Calculated properties

At the r²SCAN level, BaPdGeSi2 in I4mm, No. 107 shows a cell parameter a of 4.452 Å and a c of 10.41 Å. At the r²SCAN level, P on the Se site (6-fold site) in a sheet of Bi2Se2Te (1 in 14) shows a cell parameter a of 4.227 Å, a thickness t measured between outermost atomic centres of 7.135 Å, a mean dopant–neighbour distance over the 6 closest atoms of 2.982 Å and a change in the in-plane area per atom of -0.540 %. According to PBEsol, Lu on the Er site in ErCuSi in P6_3/mmc, No. 194 (1 in 8) has a cell parameter a of 4.089 Å, a c of 7.331 Å, a mean dopant–neighbour distance over the 12 closest atoms of 2.968 Å and a change in average atomic volume of -0.813 %. According to r²SCAN, Ga on the Si site (site 2 of 2) in ScSi2NbO8 in I-4, No. 82 (1 in 4) has a cell parameter a of 4.720 Å, a c of 10.44 Å, a mean dopant–neighbour distance over the 4 closest atoms of 1.838 Å and a change in average atomic volume of 3.027 %. At the r²SCAN level, S on the O site (next to 1 Ga and 3 Sn) in CuSn2GaO4 in C2/m, No. 12 (1 in 16) shows a cell parameter a of 12.23 Å, a unit-cell parameter b of 3.298 Å, a c of 6.197 Å, a mean dopant–neighbour distance over the 4 closest atoms of 2.540 Å and a change in average atomic volume of 6.922 %. According to r²SCAN, Ta on the Y site in YSc4O in Cmcm, No. 63 (1 in 4) has a cell parameter a of 4.997 Å, a unit-cell parameter b of 15.33 Å, a c of 6.377 Å, a mean dopant–neighbour distance over the 11 closest atoms of 3.144 Å and a change in average atomic volume of -3.436 %. At the r²SCAN level, SrPtAuSn2 in P4/nmm shows a cell parameter a of 4.719 Å, a c of 10.78 Å, a density ρ of 9.921 g/cm³, a mean nearest-neighbour (NN) spacing of 2.854 Å and a shortest interatomic distance d_min of 2.632 Å. At the r²SCAN level, Se on the P site in GaBP2 in P-4m2, No. 115 (1 in 16) shows a cell parameter a of 3.508 Å, a c of 5.144 Å, a mean dopant–neighbour distance over the 4 closest atoms of 2.379 Å and a change in average atomic volume of 1.228 %.